La4Fe3In16 (space group P4/mmm)
functional: r2SCAN
Fermi-level DOS projected onto La 5d orbitals (per eV per La atom): 0.39
Fermi-level DOS projected onto La 4f orbitals (per eV per La atom): 0.12
Fermi-level DOS projected onto Fe 3d orbitals (per eV per Fe atom): 0.87
Fermi-level DOS projected onto In 5s orbitals (per eV per In atom): 0.061
Fermi-level DOS projected onto In 5p orbitals (per eV per In atom): 0.22

MgIrCuZn (space group Pmmm)
functional: r2SCAN
Fermi-level DOS projected onto Ir 5d orbitals (per eV per Ir atom): 0.40
Fermi-level DOS projected onto Cu 3d orbitals (per eV per Cu atom): 0.045
Fermi-level DOS projected onto Zn 3d orbitals (per eV per Zn atom): 0.008

YSc5Pd4 (space group P4/mmm)
functional: r2SCAN
Fermi-level DOS projected onto Y 4d orbitals (per eV per Y atom): 1.31
Fermi-level DOS projected onto Sc 3d orbitals (per eV per Sc atom): 0.80
Fermi-level DOS projected onto Pd 4d orbitals (per eV per Pd atom): 0.18

Zr2CuAl4 (space group Cmcm)
functional: r2SCAN
Fermi-level DOS projected onto Zr 4d orbitals (per eV per Zr atom): 1.06
Fermi-level DOS projected onto Cu 3d orbitals (per eV per Cu atom): 0.14
Fermi-level DOS projected onto Al 3p orbitals (per eV per Al atom): 0.18

TaVMo (space group P4/nmm)
functional: r2SCAN
Fermi-level DOS projected onto Ta 5d orbitals (per eV per Ta atom): 0.65
Fermi-level DOS projected onto V 3d orbitals (per eV per V atom): 1.24
Fermi-level DOS projected onto Mo 4d orbitals (per eV per Mo atom): 0.78

Y12Ni6Au (space group Im-3)
functional: r2SCAN
Fermi-level DOS projected onto Y 4d orbitals (per eV per Y atom): 1.11
Fermi-level DOS projected onto Ni 3d orbitals (per eV per Ni atom): 0.44
Fermi-level DOS projected onto Au 5d orbitals (per eV per Au atom): 0.033

Sc₂NiIn (space group P4/mmm)
functional: r2SCAN
Fermi-level DOS projected onto Sc 3d orbitals (per eV per Sc atom): 0.54
Fermi-level DOS projected onto Ni 3d orbitals (per eV per Ni atom): 0.45
Fermi-level DOS projected onto In 5s orbitals (per eV per In atom): 0.028
Fermi-level DOS projected onto In 5p orbitals (per eV per In atom): 0.28

Sr3Pd3In8 (space group Immm)
functional: r2SCAN
Fermi-level DOS projected onto Sr 4d orbitals (per eV per Sr atom): 0.31
Fermi-level DOS projected onto Pd 4d orbitals (per eV per Pd atom): 0.13
Fermi-level DOS projected onto In 5s orbitals (per eV per In atom): 0.035
Fermi-level DOS projected onto In 5p orbitals (per eV per In atom): 0.32

YRh₂Ga₃ (space group Cmcm)
functional: r2SCAN
Fermi-level DOS projected onto Y 4d orbitals (per eV per Y atom): 0.49
Fermi-level DOS projected onto Rh 4d orbitals (per eV per Rh atom): 0.39
Fermi-level DOS projected onto Ga 4s orbitals (per eV per Ga atom): 0.032
Fermi-level DOS projected onto Ga 4p orbitals (per eV per Ga atom): 0.23

SrRh (space group P6₃/mmc)
functional: r2SCAN
Fermi-level DOS projected onto Sr 4d orbitals (per eV per Sr atom): 0.16
Fermi-level DOS projected onto Rh 4d orbitals (per eV per Rh atom): 0.42

Cu₅AuAl₂ (space group Pbam)
functional: r2SCAN
Fermi-level DOS projected onto Cu 3d orbitals (per eV per Cu atom): 0.096
Fermi-level DOS projected onto Au 5d orbitals (per eV per Au atom): 0.093
Fermi-level DOS projected onto Al 3p orbitals (per eV per Al atom): 0.49

MgRh2B (space group Pmma)
functional: r2SCAN
Fermi-level DOS projected onto Rh 4d orbitals (per eV per Rh atom): 0.40
Fermi-level DOS projected onto B 2p orbitals (per eV per B atom): 0.16